| crystal | system | method | remark | mean cation Bader charge in cation layer 1 (counted from the surface, mean of both faces) [e] | mean cation Bader charge in cation layer 2 (counted from the surface, mean of both faces) [e] | mean cation Bader charge in cation layer 3 (counted from the surface, mean of both faces) [e] | mean cation Bader charge in cation layer 4 (counted from the surface, mean of both faces) [e] | mean cation Bader charge in cation layer 5 (counted from the surface, mean of both faces) [e] | mean cation Bader charge in cation layer 6 (counted from the surface, mean of both faces) [e] |
|---|---|---|---|---|---|---|---|---|---|
| antipolar o-Hf₀.₅Zr₀.₅O₂ (201) film (Pbca, freestanding, 12 cation layers thick) | bare slab with cations ordered in alternating Hf and Zr planes, Miller indices for a 10.0 × 5.2 × 5.1 Å cell | r²SCAN+rVV10 | not checked against measurements | 2.59 | 2.66 | 2.66 | 2.67 | 2.67 | 2.67 |